Computed values

r²SCAN predicts that an O atom (bonded to 3 Ga; 3.33 Å from the defect) at an O vacancy (charge 0; the missing O was bonded to 4 Ga; nearest metals Ga at 2.0 Å, Ga at 2.1 Å, Ga at 2.3 Å, Ga at 2.3 Å and Ga at 3.1 Å) in amorphous Ga2O3 (a-Ga2O3) (remark: not checked against measurements; a learned potential made the glass; with the core hole its sign may differ) has an initial-state O 1s binding-energy shift (relative to its element's mean in the defect-free film) of 0.14 eV and an initial-state O 1s binding-energy shift (relative to the same atom without the defect) of -0.10 eV. r²SCAN predicts that an O atom (bonded to 2 In and 1 Ga; 3.10 Å from the defect) at an O vacancy (charge 0; the missing O was bonded to 1 In and 2 Ga; nearest metals In at 1.5 Å, Ga at 1.9 Å, In at 3.2 Å, Ga at 3.2 Å and Ga at 3.4 Å) in amorphous In-Ga-O with In:Ga = 2:1 (remark: not checked against measurements; a learned potential made the glass; includes a lasting rearrangement of the glass; with the core hole its sign may differ) has an initial-state O 1s binding-energy shift (relative to its element's mean in the defect-free film) of 0.15 eV and an initial-state O 1s binding-energy shift (relative to the same atom without the defect) of 0.02 eV. r²SCAN gives an O atom (bonded to 3 In and 1 Zn; 2.83 Å from the defect) at interstitial H (charge -1; as a hydroxyl; nearest metals In at 2.5 Å, In at 2.5 Å, Zn at 2.5 Å, In at 2.8 Å and In at 3.0 Å) in amorphous In-Ga-Zn-O (In:Ga:Zn = 4:1:1) (remark: not checked against measurements; a learned potential made the glass; metals trap two of the electrons, and in HSE06 such forms are almost never as stable as charge +1; includes a lasting rearrangement of the glass; without the cell's charged background, about 0.2 eV higher per unit of positive charge; with the core hole its sign may differ) an initial-state O 1s binding-energy shift (relative to its element's mean in the defect-free film) of 0.20 eV and an initial-state O 1s binding-energy shift (relative to the same atom without the defect) of -0.02 eV. r²SCAN predicts that an O atom (bonded to 1 In and 3 Ga; to 3 Ga without the defect; 3.13 Å from the defect) at an O vacancy with one H 4.3 Å away (charge +1; as H on metal; the missing O was bonded to 1 In and 2 Ga; the metals nearest to the vacant site are Ga at 1.9 Å, In at 2.0 Å, Ga at 2.3 Å, In at 2.9 Å and Ga at 3.5 Å) in amorphous In-Ga-O with In:Ga = 1:2 (remark: not checked against measurements; a learned potential made the glass; without the cell's charged background, about 0.2 eV higher per unit of positive charge; with the core hole its sign may differ) has an initial-state O 1s binding-energy shift (relative to its element's mean in the defect-free film) of 0.11 eV and an initial-state O 1s binding-energy shift (relative to the same atom without the defect) of 0.00 eV. r²SCAN gives an O atom (bonded to 2 Ga and 1 Zn; 3.67 Å from the defect) at interstitial H (charge -1; as H on metal; nearest metals Ga at 1.5 Å, Ga at 2.6 Å, Ga at 2.8 Å, Ga at 3.1 Å and Zn at 3.1 Å) in amorphous Ga-Zn-O with Ga:Zn = 2:1 (remark: not checked against measurements; a learned potential made the glass; usually not the lowest form at this charge; includes a lasting rearrangement of the glass; without the cell's charged background, about 0.2 eV higher per unit of positive charge; with the core hole its sign may differ) an initial-state O 1s binding-energy shift (relative to its element's mean in the defect-free film) of -0.27 eV and an initial-state O 1s binding-energy shift (relative to the same atom without the defect) of -0.03 eV. r²SCAN gives an O atom (bonded to 1 In, 2 Ga and 1 Zn; 2.96 Å from the defect) at interstitial H (charge +1; as a hydroxyl; nearest metals In at 2.6 Å, In at 2.6 Å, In at 2.6 Å, Zn at 2.7 Å and Zn at 3.0 Å) in InGaZnO4 quenched into the amorphous state at 3 K ps⁻¹ (remark: not checked against measurements; a learned potential made the glass; without the cell's charged background, about 0.2 eV higher per unit of positive charge; with the core hole its sign may differ) an initial-state O 1s binding-energy shift (relative to its element's mean in the defect-free film) of -0.13 eV and an initial-state O 1s binding-energy shift (relative to the same atom without the defect) of 0.04 eV. r²SCAN predicts that an O atom (bonded to 3 Ga; 3.29 Å from the defect) at an O vacancy holding two H (charge +2; as one H on metal and a hydroxyl; the missing O was bonded to 2 Ga and 1 Zn; nearest metals Ga at 1.9 Å, Ga at 2.2 Å, Zn at 2.6 Å, Ga at 3.0 Å and Ga at 3.6 Å) in amorphous In-Ga-Zn-O (In:Ga:Zn = 1:4:1) (remark: not checked against measurements; a learned potential made the glass; without the cell's charged background, about 0.2 eV higher per unit of positive charge; with the core hole its sign may differ) has an initial-state O 1s binding-energy shift (relative to its element's mean in the defect-free film) of 0.74 eV and an initial-state O 1s binding-energy shift (relative to the same atom without the defect) of 0.16 eV. r²SCAN gives an O atom (bonded to 1 In, 1 Ga and 2 Zn; 2.86 Å from the defect) at an O vacancy holding one H (charge -1; as H on metal; the missing O was bonded to 1 In, 1 Ga and 1 Zn; nearest metals Zn at 1.7 Å, Ga at 1.7 Å, In at 2.3 Å, In at 2.8 Å and Zn at 3.2 Å) in amorphous In-Ga-Zn-O (In:Ga:Zn = 2:1:3) (remark: not checked against measurements; a learned potential made the glass; it may ionize in a larger cell; metals trap two of the electrons, and in HSE06 such forms are almost never as stable as charge +1; without the cell's charged background, about 0.2 eV higher per unit of positive charge; with the core hole its sign may differ) an initial-state O 1s binding-energy shift (relative to its element's mean in the defect-free film) of 0.51 eV and an initial-state O 1s binding-energy shift (relative to the same atom without the defect) of 0.18 eV. r²SCAN predicts that an O atom (bonded to 1 Ga and 2 Zn; 2.68 Å from the defect) at interstitial H (charge -1; as a hydroxyl; nearest metals Zn at 2.4 Å, Zn at 2.5 Å, Ga at 2.6 Å, Zn at 2.7 Å and Ga at 3.2 Å) in amorphous Ga-Zn oxide (Ga:Zn = 1:2) (remark: not checked against measurements; a learned potential made the glass; the structure isn't a minimum in HSE06; metals trap two of the electrons, and in HSE06 such forms are almost never as stable as charge +1; includes a lasting rearrangement of the glass; without the cell's charged background, about 0.2 eV higher per unit of positive charge; with the core hole its sign may differ) has an initial-state O 1s binding-energy shift (relative to its element's mean in the defect-free film) of -0.42 eV and an initial-state O 1s binding-energy shift (relative to the same atom without the defect) of 0.35 eV. r²SCAN gives an O atom (bonded to 2 In and 1 Ga; 2.44 Å from the defect) at an O vacancy holding one H (charge -1; as H on metal; the missing O was bonded to 2 In, 1 Ga and 1 Zn; nearest metals In at 1.7 Å, Zn at 2.2 Å, Ga at 2.3 Å, In at 3.1 Å and Ga at 3.4 Å) in amorphous In-Ga-Zn oxide (In:Ga:Zn = 2:3:1) (remark: not checked against measurements; a learned potential made the glass; it may ionize in a larger cell; metals trap two of the electrons, and in HSE06 such forms are almost never as stable as charge +1; without the cell's charged background, about 0.2 eV higher per unit of positive charge; with the core hole its sign may differ) an initial-state O 1s binding-energy shift (relative to its element's mean in the defect-free film) of -0.39 eV and an initial-state O 1s binding-energy shift (relative to the same atom without the defect) of -0.28 eV. r²SCAN predicts that an O atom (bonded to 1 In and 3 Zn; 2.54 Å from the defect) at an O vacancy holding one H (charge -1; as H on metal; the missing O was bonded to 2 In and 2 Zn; nearest metals Zn at 1.9 Å, In at 1.9 Å, Zn at 2.4 Å, In at 2.6 Å and Zn at 3.0 Å) in amorphous In-Zn-O with In:Zn = 1:2 (remark: not checked against measurements; a learned potential made the glass; it may ionize in a larger cell; metals trap two of the electrons, and in HSE06 such forms are almost never as stable as charge +1; without the cell's charged background, about 0.2 eV higher per unit of positive charge; with the core hole its sign may differ) has an initial-state O 1s binding-energy shift (relative to its element's mean in the defect-free film) of -0.45 eV and an initial-state O 1s binding-energy shift (relative to the same atom without the defect) of -0.29 eV. r²SCAN gives an O atom (bonded to 1 In, 1 Ga and 2 Zn; 2.74 Å from the defect) at an O vacancy with one H 2.2 Å away (charge -1; as H on metal; the missing O was bonded to 1 In and 2 Ga; the metals nearest to the vacant site are Ga at 1.0 Å, Ga at 1.8 Å, In at 2.7 Å, In at 3.0 Å and Zn at 3.4 Å) in amorphous In-Ga-Zn oxide (In:Ga:Zn = 2:1:1) (remark: not checked against measurements; a learned potential made the glass; metals trap two of the electrons, and in HSE06 such forms are almost never as stable as charge +1; without the cell's charged background, about 0.2 eV higher per unit of positive charge; with the core hole its sign may differ) an initial-state O 1s binding-energy shift (relative to its element's mean in the defect-free film) of 0.27 eV and an initial-state O 1s binding-energy shift (relative to the same atom without the defect) of 0.09 eV. r²SCAN predicts that an O atom (bonded to 3 Ga; to 2 Ga without the defect; 3.24 Å from the defect) at interstitial H (charge +1; as a hydroxyl; nearest metals Ga at 2.5 Å, Ga at 2.6 Å, Ga at 2.6 Å, Ga at 2.7 Å and Ga at 3.3 Å) in amorphous Ga-Zn-O with Ga:Zn = 5:1 (remark: not checked against measurements; a learned potential made the glass; includes a lasting rearrangement of the glass; without the cell's charged background, about 0.2 eV higher per unit of positive charge; with the core hole its sign may differ) has an initial-state O 1s binding-energy shift (relative to its element's mean in the defect-free film) of 0.30 eV and an initial-state O 1s binding-energy shift (relative to the same atom without the defect) of 0.76 eV. r²SCAN predicts that an O atom (bonded to 3 In and 1 Zn; to 4 In and 1 Zn without the defect; 4.00 Å from the defect) at an O vacancy holding two H (charge +2; as one H on metal and a hydroxyl; the missing O was bonded to 2 In and 2 Zn; nearest metals Zn at 2.2 Å, In at 2.2 Å, Zn at 2.3 Å, In at 2.6 Å and In at 2.9 Å) in amorphous In-Zn-O with In:Zn = 2:1 (remark: not checked against measurements; a learned potential made the glass; includes a lasting rearrangement of the glass; without the cell's charged background, about 0.2 eV higher per unit of positive charge; with the core hole its sign may differ) has an initial-state O 1s binding-energy shift (relative to its element's mean in the defect-free film) of -0.01 eV and an initial-state O 1s binding-energy shift (relative to the same atom without the defect) of 0.09 eV. r²SCAN gives an O atom (bonded to 2 Ga and 1 Zn; 3.12 Å from the defect) at an O vacancy holding two H (charge 0; as two H on metals; the missing O was bonded to 2 Ga and 1 Zn; nearest metals Ga at 1.7 Å, Ga at 2.0 Å, Zn at 2.4 Å, Zn at 3.0 Å and Zn at 3.3 Å) in amorphous Ga-Zn-O with Ga:Zn = 1:1 (remark: not checked against measurements; a learned potential made the glass; with the core hole its sign may differ) an initial-state O 1s binding-energy shift (relative to its element's mean in the defect-free film) of 0.21 eV and an initial-state O 1s binding-energy shift (relative to the same atom without the defect) of -0.06 eV. r²SCAN gives an O atom (bonded to 3 In; 3.52 Å from the defect) at interstitial H (charge -1; as H on metal; nearest metals In at 1.8 Å, Zn at 2.1 Å, Ga at 2.7 Å, Zn at 3.1 Å and Ga at 3.5 Å) in amorphous In-Ga-Zn-O (In:Ga:Zn = 3:2:1) (remark: not checked against measurements; a learned potential made the glass; usually not the lowest form at this charge; without the cell's charged background, about 0.2 eV higher per unit of positive charge; with the core hole its sign may differ) an initial-state O 1s binding-energy shift (relative to its element's mean in the defect-free film) of -0.53 eV and an initial-state O 1s binding-energy shift (relative to the same atom without the defect) of -0.17 eV.